First-principles data

We ran TASK on near-interfacial V_O in an amorphous La₂O₃/HfO₂ bilayer, both layers amorphous (at a depth of 5.8 Å in amorphous La₂O₃ from interface 2, 4-fold coordinated by La) (remark: one site in one model; includes a wider rearrangement of the stack; not converged with the cell's size; a lower structure may be missing; the same calculation in HSE06 missed its lab check) and found that its trap energy ET − EV for the +2/+1 transition, with respect to the a-La₂O₃ valence band is 2.87 eV.
When interstitial O near the interface of amorphous La2O3 on amorphous SiO2 (4.4 Å into the amorphous La2O3 from interface 1, bonded to 2 La + 1 Si at charge +2, bonded to 2 La + 1 Si at charge -2) is calculated with r2SCAN (remark: one site in one model; a metastable level in HSE06; includes a wider rearrangement of the stack; the defect moves or rebonds away from this site; not converged with the cell's size; its depth differs with its charge; the same calculation in HSE06 missed its lab check), the trap energy ET − EV for the +2/+1 transition, with respect to the a-La₂O₃ valence band is 0.97 eV and the trap energy ET − EV for the +1/0 transition, with respect to the a-La₂O₃ valence band is 0.13 eV.